Computed values

crystal, space group, method, remark, energy relative to the composition-weighted average of AgCl and KCl in their Fm-3m forms [meV/atom]
cubic KAg3Cl4, Pm-3m, PET-OMAD-S (machine-learned potential), doubtful: the cell and its end members may not have kept one structure, 64.86